r2SCAN meta-GGA predicts that the 6 Ga atoms in amorphous multicomponent oxide with In, Ga and Zn cations in a mole ratio of 10:1:1 (undefected host, quenched structure no. 5) (remark: such values missed their lab check; a learned potential made the glass) has an average absolute nuclear quadrupole coupling constant C_Q of ⁷¹Ga across all sites of 16.3 MHz and a mean absolute ⁷¹Ga quadrupolar coupling constant C_Q over the 5 sites coordinated by 4 O atoms of 16.1 MHz.